A (010) slab of monoclinic sodium lithium zinc selenide (NaLiZnSe2) in C2/m (d_slab = 8.1 Å) was studied in r²SCAN, where its surface energy equals 0.50 J/m².